Simulation summary

## IrH(PF3)4 on PF3/Ir(111) at a precoverage of 1.9 PF3/nm², in-plane cell area 1.61 nm²
rev-vdW-DF2 results
remark: an adsorbed state may be short-lived; only a state on top of the layer, and a chemisorbed one may have been missed
length of the longest Ir-P bond within the adsorbed species: 2.25 Å
length of the longest F-P bond within the adsorbed species: 1.58 Å
d(Ir–H) in the adsorbate: 1.65 Å